Calculated properties

Formula; Symmetry; Theory; Result
Cs₂ZnSn; P3₁21; r²SCAN; magnetic moment 0.00 μB per atom
Cs₈CrO₅(N₃)₃F; P1; r2SCAN+rVV10; "shear modulus 4 GPa; Young's modulus 12 GPa"
Mn₅S₈; P4̄; r2SCAN+rVV10; volume 18.7 Å³ per atom
Ni(NH₂SO₃)₂·4H₂O; P1̄; r2SCAN+rVV10; "density 2.27 g/cm³; energy above competing phases 59 meV/atom; cohesive energy 3.87 eV/atom"